Sr$_2$AgTcO$_6$ in P2$_1$/c, #14
functional: r2SCAN shifted to the HSE06 gap
RI (λ = 589 nm, ⊥ ab plane): 1.89
n (E ∥ a, λ = 589 nm): 3.04
index of refraction for b-polarized light (589 nm): 3.18

CaEuH$_2$Br$_2$ in P4mm, #99
functional: r2SCAN shifted to the HSE06 gap
RI at 589 nm (polarization ⊥ c): 2.03
refractive index along the c axis at 589 nm: 1.98

C$_6$H$_{11}$N$_9$O$_{10}$ in P2$_1$, #4
functional: r2SCAN+rVV10 shifted to the HSE06 gap
n(589 nm) nearly ⊥ bc: 1.72
index of refraction for b-polarized light (589 nm): 1.74
RI at 589 nm (3° from the c axis): 1.82

C7H5AgN4 in P21/c
functional: r2SCAN+rVV10 shifted to the HSE06 gap
refractive index at 589 nm for light polarized at 9° to a: 1.66
index of refraction for b-polarized light (589 nm): 2.01
RI at 589 nm (close to the ab-plane normal): 2.13

β-sodium diuranate
functional: r2SCAN shifted to the HSE06 gap + SOC
index of refraction for b-polarized light (589 nm): 1.99
refractive index at 589 nm for light polarized at 38° to a: 2.01
RI at 589 nm (17° from the c axis): 2.03

SrSi(BO$_3$)$_2$ in R-3, #148
functional: r2SCAN shifted to the HSE06 gap
RI at 589 nm (polarization ⊥ c): 1.72
refractive index along the c axis at 589 nm: 1.66

C$_{26}$H$_{28}$CoF$_2$N$_4$O$_{10}$ in P-1, #2
functional: r2SCAN+rVV10 shifted to the HSE06 gap
RI at 589 nm (vibration direction 15° from b): 1.48
refractive index at 589 nm for light polarized at 27° to a: 1.78
RI at 589 nm (37° from the c axis): 1.78

Cs$_2$GeS$_4$ in C2/m, #12
functional: r2SCAN+rVV10 shifted to the HSE06 gap
index of refraction for b-polarized light (589 nm): 1.98
RI at 589 nm (14° from the c axis): 2.04
refractive index at 589 nm for light polarized at 18° to a: 2.23

Fr$_2$RbEuCl$_6$ in R-3m, #166
functional: r2SCAN+rVV10 shifted to the HSE06 gap
RI at 589 nm (polarization ⊥ c): 1.63
refractive index along the c axis at 589 nm: 1.62

orthorhombic PdRb2I2Br2 in Pmm2, orthorhombic
functional: r2SCAN+rVV10 shifted to the HSE06 gap
n (E ∥ a, λ = 589 nm): 1.72
index of refraction for b-polarized light (589 nm): 2.15
refractive index along the c axis at 589 nm: 2.11

CuTcBr6 in C2/m
functional: r2SCAN+rVV10 shifted to the HSE06 gap
index of refraction for b-polarized light (589 nm): 1.89
RI at 589 nm (17° from the c axis): 2.64
refractive index at 589 nm for light polarized at 41° to a: 3.72

Cs$_2$Cu$_2$ZrS$_4$ in C222, #21
functional: r2SCAN+rVV10 shifted to the HSE06 gap
n (E ∥ a, λ = 589 nm): 2.43
index of refraction for b-polarized light (589 nm): 2.24
refractive index along the c axis at 589 nm: 2.43

NaCo2F5 in Cmcm
functional: r2SCAN+U shifted to the HSE06 gap
n (E ∥ a, λ = 589 nm): 1.48
index of refraction for b-polarized light (589 nm): 1.49
refractive index along the c axis at 589 nm: 1.48

Tl3ThF7 in Cm
functional: r2SCAN shifted to the HSE06 gap
n(589 nm) nearly ⊥ bc: 1.73
index of refraction for b-polarized light (589 nm): 1.77
RI at 589 nm (3° from the c axis): 1.78

gamma-lithium thiophosphate
functional: r2SCAN shifted to the HSE06 gap
n (E ∥ a, λ = 589 nm): 2.08
index of refraction for b-polarized light (589 nm): 2.09
refractive index along the c axis at 589 nm: 2.09

RbTl(SO$_4$)$_2$ in R32, #155
functional: r2SCAN shifted to the HSE06 gap
RI at 589 nm (polarization ⊥ c): 1.71
refractive index along the c axis at 589 nm: 1.78

Tl$_3$La$_2$HoSe$_6$ in C2/m, #12
functional: r2SCAN+rVV10 shifted to the HSE06 gap
index of refraction for b-polarized light (589 nm): 2.91
n (E ∥ a, λ = 589 nm): 2.91
RI (λ = 589 nm, ⊥ ab plane): 2.96

Ca5CrN5 in C2/m
functional: r2SCAN shifted to the HSE06 gap
n(589 nm) nearly ⊥ bc: 2.33
index of refraction for b-polarized light (589 nm): 2.48
RI at 589 nm (9° from the c axis): 3.11

NaSr$_4$F$_{10}$ in C2/m, #12
functional: r2SCAN shifted to the HSE06 gap
index of refraction for b-polarized light (589 nm): 1.44
RI at 589 nm (36° from the c axis): 1.44
refractive index at 589 nm for light polarized at 30° to a: 1.66

ZrTiS4 in C2/m
functional: r2SCAN+rVV10 shifted to the HSE06 gap
refractive index n at 589 nm for polarisation normal to (100): 3.68
index of refraction for b-polarized light (589 nm): 4.19
refractive index along the c axis at 589 nm: 4.26

Bi$_2$GeO$_5$ in Pnma, #62
functional: r2SCAN shifted to the HSE06 gap
n (E ∥ a, λ = 589 nm): 2.21
index of refraction for b-polarized light (589 nm): 2.29
refractive index along the c axis at 589 nm: 2.19

Na$_4$HfTe$_4$ in I-42m, #121
functional: r2SCAN+rVV10 shifted to the HSE06 gap
RI at 589 nm (polarization ⊥ c): 2.30
refractive index along the c axis at 589 nm: 2.28

V$_6$O$_7$F$_5$ in P1, #1
functional: r2SCAN+U shifted to the HSE06 gap
RI at 589 nm (vibration direction 21° from b): 2.92
refractive index at 589 nm for light polarized at 29° to a: 3.07
RI at 589 nm (34° from the c axis): 3.38

KPb$_2$ScCl$_8$ in P2/m, #10
functional: r2SCAN+rVV10 shifted to the HSE06 gap
RI at 589 nm (35° from the c axis): 1.90
refractive index at 589 nm for light polarized at 36° to a: 1.94
index of refraction for b-polarized light (589 nm): 1.94

La$_5$InSe$_8$ in I-4, #82
functional: r2SCAN+rVV10 shifted to the HSE06 gap
RI at 589 nm (polarization ⊥ c): 3.32
refractive index along the c axis at 589 nm: 3.31

ZnFeGe$_2$O$_6$ in P2$_1$/c, #14
functional: r2SCAN+U shifted to the HSE06 gap
RI at 589 nm (35° from the c axis): 1.90
index of refraction for b-polarized light (589 nm): 1.91
refractive index at 589 nm for light polarized at 22° to a: 1.94

PbInIO$_6$ in P312, #149
functional: r2SCAN shifted to the HSE06 gap + SOC
RI at 589 nm (polarization ⊥ c): 2.12
refractive index along the c axis at 589 nm: 2.13

Ba$_2$Sb$_3$ in P2$_1$/c, #14
functional: r2SCAN+rVV10 shifted to the HSE06 gap
index of refraction for b-polarized light (589 nm): 3.38
refractive index at 589 nm for light polarized at 15° to a: 3.51
RI at 589 nm (16° from the c axis): 3.93

calcium zinc oxysulfide in P6$_3$mc, #186
functional: r2SCAN shifted to the HSE06 gap
RI at 589 nm (polarization ⊥ c): 2.18
refractive index along the c axis at 589 nm: 2.07

La$_2$AlCrS$_6$ in P2$_1$/c, #14
functional: r2SCAN shifted to the HSE06 gap
n(589 nm) nearly ⊥ bc: 3.13
RI at 589 nm (5° from the c axis): 3.20
index of refraction for b-polarized light (589 nm): 3.27

C8H24N7Ta in C2/m
functional: r2SCAN+rVV10 shifted to the HSE06 gap
index of refraction for b-polarized light (589 nm): 1.77
refractive index at 589 nm for light polarized at 16° to a: 1.82
RI at 589 nm (36° from the c axis): 1.97

Sr$_6$Pt(CN$_2$)$_2$N$_3$ in P2$_1$2$_1$2, #18
functional: r2SCAN shifted to the HSE06 gap
n (E ∥ a, λ = 589 nm): 3.27
index of refraction for b-polarized light (589 nm): 2.35
refractive index along the c axis at 589 nm: 2.28